Computed values

At the DD-PBE0 on HSE06 geometries level, a Mn substitutional on Sn in rutile SnO2 (space group P4_2/mnm, no. 136) (charge 0, spin 3/2, about D2h symmetry, nucleus: O with 1 Mn at 1.94 Å and 2 Sn at 2.08 to 2.09 Å, 1.94 Å from the atom with the most spin, mean of 4 alike) shows a Fermi contact hyperfine coupling a_iso of ¹⁷O of 1.09 MHz, an anisotropic part b of the ¹⁷O hyperfine interaction (A∥ = a_iso + 2b) of 3.46 MHz, a CQ(¹⁷O) of 7.14 MHz and a spin density integrated over the atom's Voronoi cell of -0.011 electrons.
According to r2SCAN on HSE06 geometries, a La substitutional on Al neighboring an O self-interstitial in sapphire (Al2O3) (charge -1, spin 1/2, about C1 symmetry, nucleus: O with 3 Al at 1.80 to 1.99 Å and 1 O at 1.87 Å, part of the defect, 1.87 Å from the atom with the most spin) (remark: this charge is never the stable one; in a test radical the isotropic part was over 25% off the all-electron value) has a Fermi contact hyperfine coupling a_iso of ¹⁷O of -87.7 MHz and an anisotropic part b of the ¹⁷O hyperfine interaction (A∥ = a_iso + 2b) of -76.8 MHz.
According to PBEsol on HSE06 geometries, a Ti substitutional on Zr neighboring an Y substitutional on Zr in monoclinic ZrO2 (charge 0, spin 1/2, about C1 symmetry, nucleus: O with 3 Zr at 2.05 to 2.17 Å, 2.7 Å from the atom with the most spin) (remark: a lower, rearranged state exists) has a Fermi contact hyperfine coupling a_iso of ¹⁷O of -3.32 MHz, an anisotropic part b of the ¹⁷O hyperfine interaction (A∥ = a_iso + 2b) of -8.77 MHz, a CQ(¹⁷O) of -0.56 MHz and a spin density integrated over the atom's Voronoi cell of 0.056 electrons.
According to r2SCAN on HSE06 geometries, an Ag substitutional on Hf in HfZrO4 (space group Pc, no. 7) (polar orthorhombic phase, Hf and Zr in alternate (001) planes, charge -2, spin 1/2, about C1 symmetry, nucleus: O with 1 Hf at 2.12 Å, 2 Zr at 2.14 to 2.21 Å and 1 Ag at 2.28 Å, 2.28 Å from the atom with the most spin) (remark: in a test radical the isotropic part was over 25% off the all-electron value) has a Fermi contact hyperfine coupling a_iso of ¹⁷O of -41.7 MHz and an anisotropic part b of the ¹⁷O hyperfine interaction (A∥ = a_iso + 2b) of -16.8 MHz.
At the PBEsol on HSE06 geometries level, a F substitutional on O neighboring a P substitutional on Si in ZrSiO4 (space group I4_1/amd, no. 141) (charge +1, spin 1/2, about Cs symmetry, nucleus: O with 1 P at 1.54 Å and 2 Zr at 2.27 to 2.28 Å, 1.54 Å from the atom with the most spin) (remark: this charge is never the stable one) shows a Fermi contact hyperfine coupling a_iso of ¹⁷O of -56.5 MHz, an anisotropic part b of the ¹⁷O hyperfine interaction (A∥ = a_iso + 2b) of -14.0 MHz, a CQ(¹⁷O) of -4.85 MHz and a spin density integrated over the atom's Voronoi cell of 0.083 electrons.
According to DD-PBE0 on HSE06 geometries, a Be substitutional on Ga neighboring a S substitutional on O in β-Ga2O3 (charge 0, spin 1/2, on the Ga site with 4 O at a mean 1.84 Å and the O site with 3 Ga at a mean 1.91 Å, about Cs symmetry, nucleus: O with 1 Be at 1.61 Å and 2 Ga at 1.84 to 1.93 Å, 2.81 Å from the atom with the most spin, mean of 2 alike) (remark: this charge is never the stable one) has a Fermi contact hyperfine coupling a_iso of ¹⁷O of -10.8 MHz, an anisotropic part b of the ¹⁷O hyperfine interaction (A∥ = a_iso + 2b) of -7.85 MHz, a CQ(¹⁷O) of 5.33 MHz and a spin density integrated over the atom's Voronoi cell of 0.045 electrons.
According to PBEsol on HSE06 geometries, a Ta substitutional on Hf in ferroelectric orthorhombic HfO2 (charge 0, spin 1/2, about C1 symmetry, nucleus: O with 1 Ta at 2.02 Å and 2 Hf at 2.13 to 2.15 Å, 2.02 Å from the atom with the most spin) (remark: the electron may be partly the host's own) has a Fermi contact hyperfine coupling a_iso of ¹⁷O of 4.25 MHz, an anisotropic part b of the ¹⁷O hyperfine interaction (A∥ = a_iso + 2b) of -2.13 MHz, a CQ(¹⁷O) of 2.15 MHz and a spin density integrated over the atom's Voronoi cell of 0.036 electrons.
At the DD-PBE0 on HSE06 geometries level, S on O's site next to Zr on Si's site in alpha-quartz SiO2 (space group P3221) (charge +3, spin 1/2, about C1 symmetry, nucleus: O with 2 Si at 1.59 to 1.64 Å, 3.01 Å from the atom with the most spin) shows a Fermi contact hyperfine coupling a_iso of ¹⁷O of -5.54 MHz, an anisotropic part b of the ¹⁷O hyperfine interaction (A∥ = a_iso + 2b) of -1.63 MHz, a CQ(¹⁷O) of -6.04 MHz and a spin density integrated over the atom's Voronoi cell of 0.010 electrons.
At the DD-PBE0 on HSE06 geometries level, a F substitutional on O neighboring the Mg vacancy in rock-salt MgO (charge 0, spin 1/2, about C4v symmetry, nucleus: O with 5 Mg at 2.01 to 2.06 Å, 3.06 Å from the atom with the most spin, mean of 4 alike) (remark: HSE06, which gave the structure, may spread the hole too far) shows a Fermi contact hyperfine coupling a_iso of ¹⁷O of -2.76 MHz, an anisotropic part b of the ¹⁷O hyperfine interaction (A∥ = a_iso + 2b) of -3.42 MHz, a CQ(¹⁷O) of 1.06 MHz and a spin density integrated over the atom's Voronoi cell of 0.018 electrons.
According to PBEsol on HSE06 geometries, an Al substitutional on Y neighboring a Zr substitutional on Y in cubic Y2O3 (space group Ia-3, no. 206) (charge 0, spin 1/2, on the Y site with 6 O at a mean 2.28 Å and the Y site with 6 O at a mean 2.28 Å, about C1 symmetry, nucleus: O with 1 Al at 1.83 Å and 3 Y at 2.40 to 2.46 Å, 2.42 Å from the atom with the most spin) has a Fermi contact hyperfine coupling a_iso of ¹⁷O of -22.2 MHz, an anisotropic part b of the ¹⁷O hyperfine interaction (A∥ = a_iso + 2b) of -1.16 MHz, a CQ(¹⁷O) of -2.14 MHz and a spin density integrated over the atom's Voronoi cell of 0.041 electrons.
At the PBEsol on HSE06 geometries level, an Os substitutional on Ti in antiferrodistortive SrTiO3 (charge +2, spin 1, about C1 symmetry, nucleus: O with 1 Os at 1.88 Å, 1 Ti at 2.12 Å and 2 Sr at 2.71 to 2.79 Å, 1.88 Å from the atom with the most spin, mean of 2 alike) (remark: some of the distortion may be the host's own) shows a Fermi contact hyperfine coupling a_iso of ¹⁷O of -0.54 MHz, an anisotropic part b of the ¹⁷O hyperfine interaction (A∥ = a_iso + 2b) of -7.78 MHz and a spin density integrated over the atom's Voronoi cell of 0.098 electrons.
At the DFT-HSE06 level, Fe on Ti's site in rutile TiO2 (space group P42/mnm) (charge -1, spin 5/2, about D2h symmetry, nucleus: O with 2 Ti at 1.90 to 1.92 Å and 1 Fe at 2.00 Å, 2.0 Å from the atom with the most spin, mean of 4 alike) shows a Fermi contact hyperfine coupling a_iso of ¹⁷O of -10.8 MHz, an anisotropic part b of the ¹⁷O hyperfine interaction (A∥ = a_iso + 2b) of -2.26 MHz, a CQ(¹⁷O) of 1.89 MHz, a ηQ of 0.70, a spin density integrated over the atom's Voronoi cell of 0.106 electrons and a spin-up minus spin-down s occupation in the atom's PAW sphere of 0.007 electrons.
At the PBEsol on HSE06 geometries level, a Mo substitutional on In neighboring the In vacancy in bixbyite In2O3 (charge +1, spin 1/2, on the In site with 6 O at a mean 2.18 Å and the In site with 6 O at a mean 2.19 Å, about C1 symmetry, nucleus: O with 4 In at 2.16 to 2.22 Å, 2.66 Å from the atom with the most spin) (remark: this charge is never the stable one) shows a Fermi contact hyperfine coupling a_iso of ¹⁷O of -1.91 MHz, an anisotropic part b of the ¹⁷O hyperfine interaction (A∥ = a_iso + 2b) of -14.9 MHz and a spin density integrated over the atom's Voronoi cell of 0.092 electrons.
According to PBEsol on HSE06 geometries, antisite Ga on the As sublattice neighboring an O substitutional on As in zinc-blende GaAs (charge 0, spin 1/2, about C1 symmetry, nucleus: O with 3 Ga at 1.98 to 2.03 Å, part of the defect, 3.97 Å from the atom with the most spin) has a Fermi contact hyperfine coupling a_iso of ¹⁷O of 2.02 MHz, an anisotropic part b of the ¹⁷O hyperfine interaction (A∥ = a_iso + 2b) of 0.20 MHz, a CQ(¹⁷O) of 6.03 MHz and a spin density integrated over the atom's Voronoi cell of 0.000 electrons.
At the PBEsol on HSE06 geometries level, a Te substitutional on O in zincite (ZnO) (charge +1, spin 1/2, about C1 symmetry, nucleus: O with 4 Zn at 1.94 to 2.00 Å, 3.37 Å from the atom with the most spin) shows a Fermi contact hyperfine coupling a_iso of ¹⁷O of -13.6 MHz, an anisotropic part b of the ¹⁷O hyperfine interaction (A∥ = a_iso + 2b) of -10.2 MHz, a CQ(¹⁷O) of -0.89 MHz and a spin density integrated over the atom's Voronoi cell of 0.066 electrons.
At the DFT-HSE06 level, B on Si's site next to Si on Hf's site in HfSiO4 (space group I41/amd) (charge 0, spin 1/2, about C1 symmetry, nucleus: O with 1 Si at 1.59 Å and 1 Hf at 2.00 Å, 2.12 Å from the atom with the most spin) (remark: a lower, rearranged state exists) shows a Fermi contact hyperfine coupling a_iso of ¹⁷O of -80.5 MHz, an anisotropic part b of the ¹⁷O hyperfine interaction (A∥ = a_iso + 2b) of -41.2 MHz, a CQ(¹⁷O) of 3.76 MHz, a ηQ of 0.72, a spin density integrated over the atom's Voronoi cell of 0.239 electrons and a spin-up minus spin-down s occupation in the atom's PAW sphere of 0.011 electrons.